Simulation summary

At the optB88-vdW level, a (101) slab of TaRu$_{3}$Ge$_{2}$ (about 11 Å thick (on the ordered crystal's own axes)) shows a calculated band-gap energy of 0.00 eV. According to HSEsol, Zr$_{2}$Rh$_{2}$InGa (Amm2) has a density of states within about 0.4 eV of the Fermi energy of 0.543 states/eV per atom. At the r2SCAN meta-GGA level, a neutral Mo-on-V antisite in V2Mo7 (P-3m1) (36-atom cell, Mo-rich) shows a formation energy E$_{f}$ of -0.09 eV. According to r2SCAN meta-GGA, RhGeO$_{4}$ (Cmmm) has a unit cell dimension a of 6.318 Å, a lattice parameter b of 6.330 Å, a lattice parameter c of 2.986 Å, a theoretical density of 6.662 g/cm3, a mean nearest-neighbour (NN) spacing of 1.906 Å and a minimum nearest-neighbour distance of 1.886 Å. According to DFT-LDA, the (010) surface of BaCaZn (C2/m) (8.9 Å film) (remark: doubtful: it includes the strain energy of another functional's geometry) has a surface energy σ of 0.82 J/m2. According to HSE06 hybrid DFT, a neutral vacant Ca site in Ca$_{2}$Sc$_{2}$Sb$_{2}$P (I4/mmm) (35-atom cell, from the pure elements) (remark: doubtful: it includes the strain energy of another functional's geometry) has a formation energy E$_{f}$ of 1.02 eV. According to DFT (PBEsol), a neutral vacant Hf site in HfPtAl (P$\bar{6}$2c) (36-atom cell, from the pure elements) has a formation energy E$_{f}$ of 3.37 eV. At the r2SCAN meta-GGA level, a substitutional Br impurity at the Te site (site 3 of 3) in Ba$_{2}$MnTe$_{3}$ (Pnma) (1 in 24) (remark: not the ground state) shows a unit cell dimension a of 9.799 Å, a lattice parameter b of 4.761 Å, a lattice parameter c of 19.05 Å, an avg. dopant–NN distance of 2.666 Å and a relative variation of the volume per atom of -0.653 %. At the HISS level, the (11-20) surface of CsCaSbBr6 (P312) (7.3 Å film) (remark: doubtful: it includes the strain energy of another functional's geometry) shows a surface energy σ of 0.12 J/m2. At the DFT (PBEsol) level, a substitutional Cu impurity at the Mn site in MnFe$_{3}$Co$_{3}$Pt (P4mm) (1 in 4) (remark: not the ground state) shows a density of states within about 0.4 eV of the Fermi energy of 1.253 states/eV per atom, a spin polarization near E$_{F}$ of -10.90 %, a total spin moment per cell of 58.41 μB and a maximum spin magnetic moment on a single atom of 2.913 μB. According to r2SCAN meta-GGA, InGa6P7 (Imm2) has a unit cell dimension a of 3.895 Å, a lattice parameter b of 27.32 Å and a lattice parameter c of 5.517 Å. At the optB88-vdW level, a neutral Sc-on-Zr antisite in Sc$_{3}$Zr$_{3}$FeBi$_{2}$ (P$\bar{6}$2m) (27-atom cell) (remark: doubtful: the cells may differ in a second way, such as a distortion that only some of them made, so their differences needn't come from the stated change) shows a density of states within about 0.4 eV of the Fermi energy of 1.046 states/eV per atom. According to HSE06 hybrid DFT, the (101) surface of Ta$_{2}$VMo$_{3}$ (P4/mmm) (6.0 Å film) has a workfunction of 3.73 eV. According to r2SCAN+rVV10, CoRh$_{2}$Pd$_{12}$ (C2/m) (remark: doubtful: the cells may be in different spin or electronic states, so their differences needn't come from the stated change) has a density of states within about 0.4 eV of the Fermi energy of 1.158 states/eV per atom. According to r2SCAN meta-GGA, Mg$_{3}$WRh$_{4}$ (I4/mmm) has a density of states within about 0.2 eV of the Fermi energy of 0.261 states/eV per atom. According to r2SCAN meta-GGA, a neutral Zn-on-Hg antisite (next to 2 S and 2 Te) in Hg$_{2}$Zn$_{2}$STe$_{3}$ (Cm) (32-atom cell) has an average displacement of first-nearest-neighbor atoms away from the defect site of -0.167 Å and a maximum host-atom displacement Δr$_{max}$ of 0.177 Å.